Calculated properties

Crystal, Space group, System, Functional, Remark, Result
gaseous MgPhCl, -, name: chloro(phenyl)magnesium, binary-encounter-Bethe (BEB) theory on Hartree-Fock orbitals with an ωB97M-V threshold, not checked against measurements, total electron-impact ionization cross section at 10 eV 0.344 Å²; total electron-impact ionization cross section at 12 eV 1.26 Å²; total electron-impact ionization cross section at 15 eV 3.58 Å²; total electron-impact ionization cross section at 20 eV 7.71 Å²; total electron-impact ionization cross section at 30 eV 13.3 Å²; total electron-impact ionization cross section at 50 eV 17.7 Å²
aqueous cleavage of the Si-B bond of SiF3-BH3⁻ (a cluster model of boron-doped silicon) by HF, -, "3 further explicit waters, etchant at 1 mol/L, associative path", ωB97M-V/C-PCM//B3LYP-D4, this method missed its lab check, "Gibbs free energy of the reactant complex relative to the separated reactants at 25 °C 35.9 kJ mol⁻¹; relative Gibbs energy of intermediate 1 (adduct, 25 °C, separated reactants = 0) 90.1 kJ mol⁻¹; G(TS2) − G(separated reactants) for H transfer at 25 °C 124.9 kJ mol⁻¹; Gibbs free energy of the second intermediate (adduct) relative to the separated reactants at 25 °C -5.5 kJ mol⁻¹; free energy of the third transition state (Si-B bond breaking) with respect to the isolated reactants at 25 °C 21.3 kJ mol⁻¹; product-complex free energy at 25 °C, referenced to the free reactants -43.0 kJ mol⁻¹"
hexagonal TiB2, P6/mmm, "vacancy-assisted vanadium migration, on Ti's site, paired with a vacancy of Ti, rich limits set by the pure elements or spontaneous vacancies, ignoring other compounds", r²SCAN, this method missed its lab check; may not be converged with the cell's size; diffusion in real samples may be far faster, diffusion activation energy at the equilibrium vacancy concentration under Ti-rich conditions 10.93 eV; diffusion activation energy at the equilibrium vacancy concentration under B-rich conditions 7.57 eV
"CdS:Al (wurtzite, P63mc) with Al_Cd on 6.25% of the Cd sublattice, 1.2×10²¹ cm⁻³", -, "periodic array of neutral dopants, at the undoped r2SCAN+rVV10 lattice, no spin-orbit coupling", LAK on r²SCAN geometries, not checked against measurements, Fermi level relative to the conduction band minimum of the undoped host at the same electron concentration with a jellium background 1.286 eV